## amorphous InGaZnO4 with a low mass density of 5.53 g cm⁻³, Zn atom (with a share of the trapped electrons; neighbours O at 1.90 and 1.94 Å; nearest metal Ga at 2.57 Å; 1.44 Å from the defect) at an O vacancy (charge 0; the missing O was bonded to 1 In, 1 Ga and 1 Zn; nearest metals Zn at 1.4 Å, Ga at 1.7 Å, In at 1.9 Å, Zn at 2.8 Å and Zn at 3.4 Å)
DFT (r2SCAN) results
remark: not checked against measurements; a learned potential made the glass; with the core hole its sign may differ
initial-state ΔBE(Zn 1s) vs. the Zn mean in the defect-free film: 1.22 eV
initial-state Zn 1s core-level shift (CLS) from the same atom's binding energy in the pristine structure: 1.27 eV

## amorphous In-Zn oxide (In:Zn = 1:3), Zn atom (bonded to 4 O; 3.58 Å from the defect) at interstitial H (charge -1; as a hydroxyl; nearest metals Zn at 2.4 Å, In at 2.5 Å, Zn at 2.6 Å, In at 2.6 Å and Zn at 2.8 Å)
DFT (r2SCAN) results
remark: not checked against measurements; a learned potential made the glass; metals trap two of the electrons, and in HSE06 such forms are almost never as stable as charge +1; includes a lasting rearrangement of the glass; without the cell's charged background, about 0.2 eV higher per unit of positive charge; with the core hole its sign may differ
initial-state ΔBE(Zn 1s) vs. the Zn mean in the defect-free film: 0.22 eV
initial-state Zn 1s core-level shift (CLS) from the same atom's binding energy in the pristine structure: 0.03 eV

## amorphous Ga-Zn-O with Ga:Zn = 1:5, Zn atom (bonded to 4 O; 3.95 Å from the defect) at interstitial H (charge -1; as a hydroxyl; nearest metals Zn at 2.2 Å, Ga at 2.3 Å, Zn at 2.5 Å, Zn at 2.6 Å and Zn at 2.7 Å)
DFT (r2SCAN) results
remark: not checked against measurements; a learned potential made the glass; metals trap two of the electrons, and in HSE06 such forms are almost never as stable as charge +1; includes a lasting rearrangement of the glass; without the cell's charged background, about 0.2 eV higher per unit of positive charge; with the core hole its sign may differ
initial-state ΔBE(Zn 1s) vs. the Zn mean in the defect-free film: -0.06 eV
initial-state Zn 1s core-level shift (CLS) from the same atom's binding energy in the pristine structure: 0.02 eV

## amorphous indium gallium zinc oxide with an atomic ratio of In:Ga:Zn = 2:1:1, Zn atom (bonded to 4 O; 3.60 Å from the defect) at an O vacancy holding one H (charge +1; as H on metal; the missing O was bonded to 3 In and 1 Zn; nearest metals Zn at 1.9 Å, In at 2.2 Å, In at 2.4 Å, In at 2.6 Å and In at 3.5 Å)
DFT (r2SCAN) results
remark: not checked against measurements; a learned potential made the glass; without the cell's charged background, about 0.2 eV higher per unit of positive charge; with the core hole its sign may differ
initial-state ΔBE(Zn 1s) vs. the Zn mean in the defect-free film: 0.08 eV
initial-state Zn 1s core-level shift (CLS) from the same atom's binding energy in the pristine structure: -0.09 eV

## amorphous indium gallium zinc oxide with an atomic ratio of In:Ga:Zn = 1:1:2, Zn atom (neighbours O at 1.90, 1.94, 1.98 and 2.07 Å; nearest metal Zn at 2.92 Å), defect-free, melt-quenched sample 2
DFT (r2SCAN) results
remark: not checked against measurements; a learned potential made the glass
initial-state ΔBE(Zn 1s) vs. the Zn mean in the defect-free film: -0.51 eV

## amorphous In-Ga-Zn oxide (In:Ga:Zn = 1:1:4), Zn atom (bonded to 5 O; to 4 O without the defect; 2.30 Å from the defect) at interstitial H (charge +1; as a hydroxyl; nearest metals Zn at 2.3 Å, Zn at 2.5 Å, Zn at 2.5 Å, In at 2.6 Å and Ga at 2.7 Å)
DFT (r2SCAN) results
remark: not checked against measurements; a learned potential made the glass; without the cell's charged background, about 0.2 eV higher per unit of positive charge; with the core hole its sign may differ
initial-state ΔBE(Zn 1s) vs. the Zn mean in the defect-free film: -0.04 eV
initial-state Zn 1s core-level shift (CLS) from the same atom's binding energy in the pristine structure: -0.02 eV

## amorphous indium gallium zinc oxide with an atomic ratio of In:Ga:Zn = 2:1:3, Zn atom (bonded to 4 O; 3.58 Å from the defect) at an O vacancy holding one H (charge -1; as H on metal; the missing O was bonded to 1 In and 2 Zn; nearest metals Zn at 1.9 Å, Zn at 2.2 Å, In at 2.4 Å, In at 2.8 Å and Zn at 3.1 Å)
DFT (r2SCAN) results
remark: not checked against measurements; a learned potential made the glass; it may ionize in a larger cell; metals trap two of the electrons, and in HSE06 such forms are almost never as stable as charge +1; without the cell's charged background, about 0.2 eV higher per unit of positive charge; with the core hole its sign may differ
initial-state ΔBE(Zn 1s) vs. the Zn mean in the defect-free film: 0.15 eV
initial-state Zn 1s core-level shift (CLS) from the same atom's binding energy in the pristine structure: -0.14 eV

## amorphous indium gallium zinc oxide with an atomic ratio of In:Ga:Zn = 1:3:6, Zn atom (bonded to 5 O; to 4 O without the defect; 3.63 Å from the defect) at an O vacancy (charge +2; the missing O was bonded to 1 Ga and 3 Zn; nearest metals Zn at 2.0 Å, Zn at 2.5 Å, Zn at 2.7 Å, Ga at 2.8 Å and Ga at 3.1 Å)
DFT (r2SCAN) results
remark: not checked against measurements; a learned potential made the glass; includes a lasting rearrangement of the glass; without the cell's charged background, about 0.2 eV higher per unit of positive charge; with the core hole its sign may differ
initial-state ΔBE(Zn 1s) vs. the Zn mean in the defect-free film: 0.10 eV
initial-state Zn 1s core-level shift (CLS) from the same atom's binding energy in the pristine structure: 0.01 eV